Calculated properties

| formula | symmetry | method | arithmetic mean of the Voigt and Reuss shear moduli [GPa] | Hill-averaged Young's modulus [GPa] | second-order elastic constant C11 [GPa] | second-order elastic constant C12 [GPa] | second-order elastic constant C13 [GPa] | second-order elastic constant C33 [GPa] |
|---|---|---|---|---|---|---|---|---|
| CuGa3Sb2Te2 | P-4m2, #115 | PET-MAD-S 1.6 (machine-learned potential) | 26.52 | 67.50 | 89.80 | 19.78 | 38.47 | 71.64 |